{"compound": "Rb2PdCl3Br", "space_group": "Amm2", "method": "HSE06", "ρ_calc [g/cm^3]": 3.139, "avg. NN distance rNN [Å]": 2.648, "length of lattice vector a [Å]": 4.449, "unit-cell parameter b [Å]": 10.74, "lattice parameter c [Å]": 10.26, "mean nearest-neighbour distance of Cl [Å]": 2.318}